Calculated properties

RbTbSe$_{2}$(10$\bar{1}$1) (R$\bar{3}$m) covered by HfO$_{2}$(10$\bar{1}$) (P2$_{1}$/c) / r2SCAN+rVV10 / interfacial work of separation 0.89 J m⁻² / minimum distance across the interface d$_{min}$ 2.25 Å / interface dipole barrier 1.15 eV
CaTiO$_{3}$(001) (orthorhombic perovskite type) with an Ir(001) overlayer / r2SCAN+rVV10 (remark: this method failed a lab check: a work of adhesion's change between two substrates) / interfacial work of separation 1.34 J m⁻² / W$_{ad}$ (capped at 2γ_metal) 1.34 J m⁻² / θ$_{c}$ 128 deg
MgGeP$_{2}$(101) (I$\bar{4}$2d)/AgGaS$_{2}$(101) (I$\bar{4}$2d) junction, coincidence cell 3 / r2SCAN+rVV10 with dielectric-dependent hybrid r2SCAN band edges (remark: this method missed its lab check) / VBO (MgGeP$_{2}$ − AgGaS$_{2}$) 0.04 eV / CBO (MgGeP$_{2}$ − AgGaS$_{2}$) -0.35 eV
Cr$_{2}$AlC(0001) (P6$_{3}$/mmc) on CdSe(110) (F$\bar{4}$3m) / r2SCAN+rVV10 with HSE06 band edges (remark: this method failed a lab check: a barrier's change between two metals on one substrate) / barrier height Φ$_{Bn}$ 0.22 eV / barrier height Φ$_{Bp}$ 1.17 eV